First-principles data

The reaction [C4H10N]H* + Hf(NMe2)4 → [C4H10N]Hf(NMe2)3* + HNMe2 (Hf(NMe2)4 = tetrakis(dimethylamido)hafnium) at a full inhibitor layer of butylamine (bound by BuNH2 → C4H11N*; 1.7 per nm²), less one molecule per cell, on amorphous Si₃N₄ surface with 4.3 NH₂ nm⁻² and 4.3 NH nm⁻² (at a gas pressure of 10 Pa, in a 1.16 nm² simulation cell) was studied in transition-state theory on HSE06-D3(BJ)//r²SCAN+rVV10 (remark: not checked against measurements; its edge-sharing tetrahedra may be unusually reactive; one patch of a glass that a learned potential made; the slab has a lower form; with estimated vibrations), where its base-10 logarithm of the per-site net rate in s⁻¹ at 150 °C, assuming no competing reactions equals 0.9, its base-10 logarithm of the per-site net rate in s⁻¹ at 250 °C, assuming no competing reactions equals -0.5 and its base-10 logarithm of the per-site net rate in s⁻¹ at 350 °C, assuming no competing reactions equals -1.5.
The reaction N-H* + Hf(NMe2)4 → N-Hf(NMe2)3* + HNMe2 (Hf(NMe2)4 = tetrakis(dimethylamido)hafnium) on amorphous Si₂N₂O (1.7 NH₂/nm², 3.4 OH/nm², 3.4 NH/nm²) (at a gas pressure of 10 Pa, in a 1.18 nm² simulation cell) was studied in transition-state theory on rev-vdW-DF2//r²SCAN+rVV10 (remark: this method missed its lab check on sticking probabilities; crowded by its periodic images; its edge-sharing tetrahedra may be unusually reactive; one patch of a glass that a learned potential made; the adsorbed molecule has a nearly broken bond; the saddle may be that of another motion; the slab has a lower form; with estimated vibrations), where its base-10 logarithm of the per-site net rate in s⁻¹ at 150 °C, assuming no competing reactions equals -1.8, its base-10 logarithm of the per-site net rate in s⁻¹ at 250 °C, assuming no competing reactions equals -3.2, its base-10 logarithm of the per-site net rate in s⁻¹ at 350 °C, assuming no competing reactions equals -4.2 and its base-10 logarithm of the per-site net rate in s⁻¹ at 450 °C, assuming no competing reactions equals -4.9.
Within transition-state theory on rev-vdW-DF2//r²SCAN+rVV10, the reaction Mo(PhEt)2 → Mo(PhEt)* + PhEt* (Mo(PhEt)2 = bis(ethylbenzene)molybdenum) at a full inhibitor layer of ethanol (bound by EtOH → C2H5O* + ½ H2; 6.7 per nm²) on bare TiN(100) (1.78 nm² cell, gas at 10 Pa) (remark: not checked against measurements; a structure isn't fully relaxed; a surface atom is drawn up, over an unknown barrier; from a constrained structure, not a true saddle; its electronic state is in doubt; the final products' energy is unknown; with estimated vibrations) is found to have a base-10 logarithm of the per-site net rate in s⁻¹ at 150 °C, assuming no competing reactions of -96.7, a base-10 logarithm of the per-site net rate in s⁻¹ at 250 °C, assuming no competing reactions of -78.6 and a base-10 logarithm of the per-site net rate in s⁻¹ at 350 °C, assuming no competing reactions of -66.2.
The reaction HexSH → C6H13S* + H* (by C-H scission; HexSH = hexanethiol) on bare W(110) (1.13 nm² cell, gas at 10 Pa) was studied in transition-state theory on r²SCAN+rVV10 (remark: this method missed its lab check on sticking probabilities; with estimated vibrations), where its base-10 logarithm of the per-site net rate in s⁻¹ at 150 °C, assuming no competing reactions equals 4.4, its base-10 logarithm of the per-site net rate in s⁻¹ at 250 °C, assuming no competing reactions equals 4.3, its base-10 logarithm of the per-site net rate in s⁻¹ at 350 °C, assuming no competing reactions equals 4.3 and its base-10 logarithm of the per-site net rate in s⁻¹ at 450 °C, assuming no competing reactions equals 4.3.
Within transition-state theory on rev-vdW-DF2//r²SCAN+rVV10, the reaction O-H* + MoOF4 → O-MoOF3* + HF on methylated amorphous SiO₂ with 2.8 × 10¹⁴ Si-CH₃/cm² and 1.4 × 10¹⁴ OH/cm² (SiOCH model) (at a gas pressure of 10 Pa, in a 1.45 nm² simulation cell) (remark: this method missed its lab check on sticking probabilities; one patch of a glass that a learned potential made; the slab may have a lower form) is found to have a base-10 logarithm of the per-site net rate in s⁻¹ at 150 °C, assuming no competing reactions of -1.3, a base-10 logarithm of the per-site net rate in s⁻¹ at 250 °C, assuming no competing reactions of -1.2, a base-10 logarithm of the per-site net rate in s⁻¹ at 350 °C, assuming no competing reactions of -1.1 and a base-10 logarithm of the per-site net rate in s⁻¹ at 450 °C, assuming no competing reactions of -1.0.
The reaction Hf(NMe2)4 → HfC8H24N4(H)* (in which the surface's O-H bond parts, with what it took from the surface in brackets; Hf(NMe2)4 = tetrakis(dimethylamido)hafnium) at a full inhibitor layer of bis(dimethylamino)dimethylsilane (bound by SiMe2(NMe2)2 + H* → SiC4H12N* + C2H7N; 1.7 per nm²), less one molecule per cell, on amorphous HfO₂ with 6.7 OH per 100 Å² of surface (at a gas pressure of 10 Pa, in a 1.19 nm² simulation cell) was studied in transition-state theory on optB88-vdW//r²SCAN+rVV10 (remark: not checked against measurements; one patch of a glass that a learned potential made; other bonds change too; the product can fall back, so it assumes a further step that takes 1 s; with estimated vibrations), where its base-10 logarithm of the per-site net rate in s⁻¹ at 150 °C, assuming no competing reactions equals 4.1, its base-10 logarithm of the per-site net rate in s⁻¹ at 250 °C, assuming no competing reactions equals 4.1 and its base-10 logarithm of the per-site net rate in s⁻¹ at 350 °C, assuming no competing reactions equals 3.9.
Within transition-state theory on rev-vdW-DF2//r²SCAN+rVV10, the reaction [C5H4N]* + HfCp(NMe2)3 → NMe2* + [C5H4N]Hf(C5H5)(NMe2)2* (HfCp(NMe2)3 = (cyclopentadienyl)tris(dimethylamido)hafnium) at a full inhibitor layer of pyridine (bound by pyridine → C5H4N* + ½ H2; 4.7 per nm²), less one molecule per cell, on clean Cu(111) surface (at a gas pressure of 10 Pa, in a 1.48 nm² simulation cell) (remark: not checked against measurements; a surface atom is drawn up, over an unknown barrier; from a constrained structure, not a true saddle; the final products' energy is unknown; with estimated vibrations) is found to have a base-10 logarithm of the per-site net rate in s⁻¹ at 150 °C, assuming no competing reactions of -32.2, a base-10 logarithm of the per-site net rate in s⁻¹ at 250 °C, assuming no competing reactions of -26.6 and a base-10 logarithm of the per-site net rate in s⁻¹ at 350 °C, assuming no competing reactions of -22.7.
The reaction C2H3O2* + H2O → AcOH + OH* at a full inhibitor layer of acetic acid (bound by AcOH → C2H3O2* + ½ H2; 7.6 per nm²) on clean Ru(0001) surface (at a gas pressure of 10 Pa, in a 1.57 nm² simulation cell) was studied in transition-state theory on r²SCAN+rVV10 (remark: this method missed its lab check on layers' densities and losses; includes a rearrangement of the surface), where its base-10 logarithm of the per-site net rate in s⁻¹ at 150 °C, assuming no competing reactions equals -11.6, its base-10 logarithm of the per-site net rate in s⁻¹ at 250 °C, assuming no competing reactions equals -8.1, its base-10 logarithm of the per-site net rate in s⁻¹ at 350 °C, assuming no competing reactions equals -5.7 and its base-10 logarithm of the per-site net rate in s⁻¹ at 450 °C, assuming no competing reactions equals -4.1.
The reaction [C4H9O3P]H* + MoO2Cl2 → [C4H9O3P]MoOCl2(OH)* at a full inhibitor layer of butylphosphonic acid (bound by BuPO3H2 + OH* → PC4H10O3* + H2O; 5.4 per nm²) on amorphous Al2O3 with 7.2 OH per nm² (1.11 nm² cell, gas at 10 Pa) was studied in transition-state theory on HSE06-D3(BJ)//r²SCAN+rVV10 (remark: not checked against measurements; an unconfirmed saddle; one patch of a glass that a learned potential made; the product can fall back, so it assumes a further step that takes 1 s; the reference layer relaxed to a lower form; the slab has a lower form; with estimated vibrations), where its base-10 logarithm of the per-site net rate in s⁻¹ at 250 °C, assuming no competing reactions equals -14.0, its base-10 logarithm of the per-site net rate in s⁻¹ at 400 °C, assuming no competing reactions equals -13.9 and its base-10 logarithm of the per-site net rate in s⁻¹ at 550 °C, assuming no competing reactions equals -13.8.
The reaction O-H* + MoCl5 → O-MoCl4* + HCl at a full inhibitor layer of (dimethylamino)trimethylsilane (bound by SiMe3(NMe2) + H* → SiC3H9* + C2H7N; 3.4 per nm²), less one molecule per cell, on amorphous TiO₂ with 4.1 OH per 100 Å² of surface (at a gas pressure of 10 Pa, in a 1.46 nm² simulation cell) was studied in transition-state theory on rev-vdW-DF2//r²SCAN+rVV10 (remark: not checked against measurements; one patch of a glass that a learned potential made; with estimated vibrations), where its base-10 logarithm of the per-site net rate in s⁻¹ at 250 °C, assuming no competing reactions equals -2.3, its base-10 logarithm of the per-site net rate in s⁻¹ at 400 °C, assuming no competing reactions equals -2.1 and its base-10 logarithm of the per-site net rate in s⁻¹ at 550 °C, assuming no competing reactions equals -2.0.